First-principles data

Task: estimate the r2SCAN ΔSCF on r2SCAN+rVV10 geometries result for a B atom (in BH2; bonded to 2 H, and to 3 Co of the surface) of the adsorbed product of the step BH3 → BH2* + H* on bare Co(0001) (coverage 1.19 per nm²) (remark: not checked against measurements; the product may have lower forms).
Answer: shift in B 1s core ionisation energy (binding energy plus adsorbate-free surface work function) relative to boron attached to 3 H in BH3 gas -4.79 eV, initial-state B 1s binding energy shift (vs. B bound to 3 H in gaseous BH3, work function of the adsorbate-free surface added) 0.57 eV and final-state (FS) term of the B 1s CLS (ref. B bound to 3 H in BH3 gas, adsorbate-free surface WF added) -5.36 eV

Task: estimate the RPBE ΔSCF on r2SCAN+rVV10 geometries result for a B atom (bonded to 3 C, and to O of the surface) of intact adsorbed BMe3 on p(2×2)-O/Ir(111) (0.25 ML, fcc hollow) (areal coverage of 0.98 per square nanometer) (remark: not checked against measurements).
Answer: core-level B 1s binding-energy shift (relative to B bonded to 3 C in gaseous BMe3, after adding the adsorbate-free surface's work function) -2.76 eV

Task: estimate the PBEsol ΔSCF on r2SCAN+rVV10 geometries result for a B atom (in BBr2; bonded to 2 Br, and to O of the surface) of the adsorbed product of the step O-H* + BBr3 → O-BBr2* + HBr on α-cristobalite SiO2(101) with 4.9 Q³ silanols/nm² (areal coverage of 0.61 per square nanometer) (remark: not checked against measurements; the product may have lower forms).
Answer: B 1s chemical shift referenced to the boron atom bonded to 3 Br in the free BBr3 molecule -0.53 eV

Q: What does HSE06 ΔSCF on r2SCAN+rVV10 geometries give for a B atom (in B2H5; bonded to 3 H and B, and to N of the surface; B-B 1.85 Å, B-surface N 1.59 Å) of reacted B2H6 (split into B2H5 (on N and Si) and H (on Si)) on bare (0001)-oriented β-Si3N4 surface (areal coverage of 0.67 per square nanometer) (remark: not checked against measurements; the surface is metastable, as it has a lower form; other products may be lower)?
A: The B 1s CLS vs. the B site with 4 H and one B as bonded neighbors in gas-phase B2H6 is -1.17 eV.

Q: What does HSE06 ΔSCF on r2SCAN+rVV10 geometries give for a B atom (bonded to 3 H, and to O of the surface) of intact adsorbed BH3 on amorphous HfO2 with 6.7 OH per nm² (coverage 0.84 per nm²) (remark: not checked against measurements; one small patch, and a learned potential made the glass)?
A: The B 1s chemical shift referenced to the boron atom bonded to 3 H in the free BH3 molecule is -3.80 eV.

Task: estimate the HSE06 ΔSCF on r2SCAN geometries result for a complex of a B dopant on a Si site and a Ga dopant on a Si site in 4H-SiC (P63mc, No. 186) (4H polytype, charge 0, on the Si site with 4 C at 1.89 to 1.90 Å, atom: B with 4 C at 1.63 to 2.10 Å, part of the defect) (remark: such values missed their lab check, which had only other elements).
Answer: B 1s core-level shift with respect to B_Si in the -1 charge state 0.70 eV

Q: What does HSE06 ΔSCF on r2SCAN geometries give for C on B's site next to O on N's site in h-BN (P63/mmc) (at the measured lattice, charge 0, atom: B with 1 O at 1.39 Å and 2 N at 1.44 to 1.46 Å, 1.4 Å from the defect) (remark: such values missed their lab check, which had only other elements)?
A: The B 1s XPS chemical shift relative to the defect-free host is 0.87 eV.

Q: What does HSE06 ΔSCF on r2SCAN+rVV10 geometries give for a B atom (in B2H6; bonded to 4 H) of reacted B2H6 (rearranged) on clean MgO(100) surface (areal coverage of 0.71 per square nanometer) (remark: not checked against measurements; other products may be lower)?
A: The B 1s CLS vs. the B site with 4 H and one B as bonded neighbors in gas-phase B2H6 is -3.73 eV.